{"formula": "cesium tetrachloropalladate(II)", "sg": "P4/mmm, #123", "xc": "r2SCAN+rVV10", "total (electronic + ionic) dielectric constant": 4.4}
{"formula": "LiSiBO4", "sg": "I-4, #82", "xc": "HSE06", "total (electronic + ionic) dielectric constant": 5.9}
{"formula": "KNO", "sg": "C2/c", "xc": "r2SCAN", "total (electronic + ionic) dielectric constant": 8.8}
{"formula": "lithium hexafluorophosphate", "sg": "P2_1/c, #14", "xc": "r2SCAN+rVV10", "total (electronic + ionic) dielectric constant": 4.1}
{"formula": "ScAl3C3", "sg": "R3m, #160", "xc": "r2SCAN", "total (electronic + ionic) dielectric constant": 21.3}
{"formula": "RbHfF5", "sg": "Cmce", "xc": "r2SCAN", "total (electronic + ionic) dielectric constant": 8.2}
{"formula": "tin(II) monofluorophosphate", "sg": "Cc, #9", "xc": "r2SCAN", "total (electronic + ionic) dielectric constant": 5.7}
{"formula": "post-perovskite NaZnF3", "sg": "Cmcm", "xc": "r2SCAN", "total (electronic + ionic) dielectric constant": 7.6}